| Compound | Space group | System | Theory | me* [m_0] |
|---|---|---|---|---|
| ScHf2TaO8 | I-4 | +3% biaxial strain in the (001) plane, other dimensions held | GGA-PBEsol | 1.73 |
| Cu2InAlO4 | P-3m1 | - | PW91 | 0.52 |
| GaAlN2 | Pmn21 | +1.2% uniaxial strain along [100] | GGA-PBE | 0.24 |
| Cd4TeS3 | P-43m | +2.4% uniaxial strain along [111], other dimensions held | LDA | 0.06 |